Calculated properties

Compound	Functional	Remark	Schottky barrier Φn [eV]	Schottky barrier Φp [eV]
hexagonal MoN (101̄0) on top of B1 MgO (100)	r²SCAN+rVV10 with HSE06 band edges	this method failed a lab check: a barrier's change between two metals on one substrate	2.08	4.62
ML PdSe₂ supported on Ta (100)	r²SCAN+rVV10 with HSE06 band edges	the sheet didn't stay whole; this method failed a lab check: a barrier's change between two contacts, against spectra	1.308	0.937